AlI3 adsorbed on Mo(111) / detailed balance with unit sticking on r²SCAN+rVV10//rev-vdW-DF2 (remark: the same calculation in rev-vdW-DF2 missed its lab check on binding energies) / common logarithm of the desorption rate coefficient k_des in s⁻¹ at 200 °C: -36.2 / common logarithm of the desorption rate coefficient k_des in s⁻¹ at 300 °C: -26.9 / common logarithm of the desorption rate coefficient k_des in s⁻¹ at 400 °C: -20.4